Calculated properties

* rhombohedral InGaF6 [R-3]: r2SCAN+rVV10 net spin moment 0.0 Bohr magnetons per atom
* yavapaiite-type BaHf(PO4)2: r²SCAN atomic volume 15 A^3/atom
* monoclinic TiTaO3N [P21/c], ion: Cu, by: interstitial, directions: 1: HSE06 (on a learned potential's structures, which DFT didn't relax again where its forces were small, with any size correction from that potential's own relaxations, and in HSE06's lattice) E_m (Cu_i, lowest-barrier path, HSE06) 1.23 eV
* Ca2AlSbO6 [P21/c]: r2SCAN+rVV10 formation enthalpy -2.9 eV per atom
* tetragonal Cr5B4 [P42/mmc]: r²SCAN formation enthalpy -0.3 eV per atom
* Ti8CN2 [C2/m]: r²SCAN density 4.68 g cm⁻³, energy relative to the most stable decomposition products 86 meV per atom, cohesive energy E_c 5.89 eV per atom, total density of states (TDOS) at E_F 0.40 per eV per atom
* LaC9 [P-62m]: r2SCAN+rVV10 weighted surface energy γ̄ (Wulff shape) 1.18 J m⁻², surface area fraction of the dominant form on the equilibrium crystal shape 60 %, flatness of the equilibrium crystal shape 4.23, degree of elongation of the equilibrium particle shape 1, equilibrium morphology sphericity 0.68, formation energy at a particle size of 5 nm 0.061 eV per atom
* LaNiZn [Pnma], (100) surface, no spin: r²SCAN surface energy 1.1 J m⁻²
* monoclinic MgUO2Cl4 (010) [C2/m]: r2SCAN+rVV10 semilocal ionization energy 8.41 eV, semilocal EA 6.15 eV
* NaLaSe2 [C2/m]: r2SCAN+rVV10 compression modulus 42 GPa
* tetragonal CaZn(SO4)2 [P-4n2]: HSE06 theoretical E_g 6.5 eV
* tetragonal InSbO4 [I41md]: r²SCAN density 6.78 g cm⁻³, energy relative to the most stable decomposition products 39 meV per atom, cohesive energy E_c 4.40 eV per atom; vs measured: InSbO4 (monoclinic): density = 6.89 g/cm³
* orthorhombic Ba2Sc2O5 (010) [Cmmm]: r²SCAN IP 4.8 eV
* hexagonal LiPt [P-6m2]: PBEsol shear modulus 58 GPa, Young's modulus 151 GPa
* chalcopyrite CuBS2: r²SCAN ionisation energy of a hydrogen-like donor 78.9 meV, orbit radius of a donor electron in the hydrogenic model 10.0 Å, static dielectric constant for point-charge screening 9.1
* tetragonal MoReB2 [I41md]: r²SCAN density 12.45 g cm⁻³, energy relative to the most stable decomposition products 143 meV per atom, cohesive energy E_c 6.69 eV per atom, total density of states (TDOS) at E_F 0.58 per eV per atom
* trigonal MgTiTa2N4 [P-3m1]: r²SCAN compression modulus 283 GPa
* orthorhombic Rb2Zn2ThSeS4 [Cmc21]: r²SCAN lowest antisite pair formation energy 1.72 eV
* orthorhombic Ba2Sr2NiFeMo2O12 [Pmmm]: r²SCAN theoretical E_g 0.0 eV
* Ba6Mn5V2O3(PO4)(P2O7)5 [P1]: r2SCAN+U atomic volume 13 A^3/atom
* hexagonal PtAg3 [P63/mmc]: r²SCAN shear modulus 37 GPa, Young's modulus 101 GPa
* monoclinic Pb15NiS32 [C2]: HSE06 density 6.13 g cm⁻³, energy relative to the most stable decomposition products 89 meV per atom
* monoclinic Cu6Sn5: r²SCAN net spin moment 0.0 Bohr magnetons per atom
* BaZrO3 [Imma]: r²SCAN net spin moment 0.0 Bohr magnetons per atom